BiLu2SbO6 (R3) / r²SCAN+D4 / calculated density 8.00 g/cc / decomposition energy (negative if stable) 121 meV per atom
Li2In (Cmcm) / DFT-r2SCAN / calculated density 3.83 g/cc / decomposition energy (negative if stable) -12 meV per atom / E_coh per atom 2.21 eV per atom / total density of states (TDOS) at EF 0.24 per eV per atom
Al2Ba2GeSi (Imm2) / r²SCAN+rVV10 / calculated density 4.32 g/cc / decomposition energy (negative if stable) 102 meV per atom / E_coh per atom 3.91 eV per atom / total density of states (TDOS) at EF 0.59 per eV per atom
Ba2AsCl (R-3m) / r²SCAN+rVV10 / calculated density 4.41 g/cc / decomposition energy (negative if stable) 19 meV per atom / E_coh per atom 4.22 eV per atom
CaSrICl3 (P2_1) / r²SCAN+rVV10 / calculated density 3.46 g/cc / decomposition energy (negative if stable) 37 meV per atom / E_coh per atom 4.19 eV per atom
Sc2ZrTe3 (P63/mmc) / DFT-r2SCAN / calculated density 6.15 g/cc / E_coh per atom 4.51 eV per atom / total density of states (TDOS) at EF 0.77 per eV per atom
La2W3O12 (Pbcn) / DFT-r2SCAN / calculated density 4.15 g/cc / decomposition energy (negative if stable) 49 meV per atom / E_coh per atom 6.69 eV per atom [lab value: La2W3O12 (C2/c): density = 6570 kg/m³]
Sr3SiI2 (C2/m), non-spin-polarized / r²SCAN+rVV10 / calculated density 3.99 g/cc / E_coh per atom 3.52 eV per atom